compound & symmetry & theory & result \\
\hline
Sr(OH)Cl & P6$_3$mc, #186 & r²SCAN & quadrupole coupling size (O) 7.84 MHz; highest NQR line (O) 2.35 MHz; field gradient Vzz (H) 4.42 ×10²¹ V/m²; field gradient's asymmetry (H) 0.00; quadrupole coupling size (H) 0.305 MHz; highest NQR line (H) 0.229 MHz \\
Sr$_2$PdSn$_6$ & P$\bar{3}$m1, #164 & r²SCAN & quadrupole coupling size (Pd) 41.9 MHz; highest NQR line (Pd) 12.6 MHz; field gradient Vzz (Sn) -9.18 ×10²¹ V/m²; field gradient's asymmetry (Sn) 0.83 \\
La$_5$CuBi$_3$ & P6$_3$/mcm, #193 & r2SCAN+rVV10 & quadrupole coupling size (Bi) 103 MHz; highest NQR line (Bi) 15.8 MHz \\
Ca$_2$Mn$_2$C$_2$N & C2/m, #12 & r²SCAN & quadrupole coupling size (N) 0.545 MHz; highest NQR line (N) 0.503 MHz \\